Calculated properties

r²SCAN+rVV10 with HSE06 band edges run on Sb2Te3(0001) (R-3m) with an Ar(111) (Fm-3m) overlayer finished: band offset VBM(Ar) − VBM(Sb2Te3) = -6.19 eV, band offset CBM(Ar) − CBM(Sb2Te3) = 4.01 eV
r²SCAN+rVV10 with HSE06 band edges run on PbSe(100) (Fm-3m) with a BaZrO3(100) (Pm-3m) overlayer finished: band offset VBM(BaZrO3) − VBM(PbSe) = -2.57 eV, band offset CBM(BaZrO3) − CBM(PbSe) = 1.80 eV
HSE06 with spin-orbit coupling where it matters, over all directions run on ordered In0.25Al0.75P (space group P-43m) finished: effective mass of electrons = 0.44 m₀
r²SCAN+rVV10 with HSE06 band edges run on P-3m1 SrMg2Bi2(10-11) on I-42m Zr3GeO8(101), fit 2 finished: band offset VBM(SrMg2Bi2) − VBM(Zr3GeO8) = 4.70 eV, band offset CBM(SrMg2Bi2) − CBM(Zr3GeO8) = -0.451 eV
r²SCAN+rVV10 run on Fm-3m Co2FeAl(100) on Pnnm CuSe2(101) finished: work per unit area to separate the interface into two free surfaces = 3.10 J/m^2, closest atomic contact across the interface = 2.26 Å, contact potential difference (CPD) = -1.06 eV
r²SCAN+rVV10 with HSE06 band edges run on Ge(100) (Fd-3m) with a CoSi(100) (P2_13) overlayer (remark: this method failed a lab check: a barrier's change between two metals on one substrate) finished: Schottky barrier height for electrons = 0.709 eV, Schottky barrier height for holes = -0.0385 eV
r2SCAN run on BaMg5Tl2 (space group Immm), (121) slab finished: vacuum work function = 3.59 eV
r²SCAN+rVV10 run on GeTe(11-20) (R3m) covered by CoSi(110) (P2_13) (remark: this method failed a lab check: work of separation) finished: work per unit area to separate the interface into two free surfaces = 1.28 J/m^2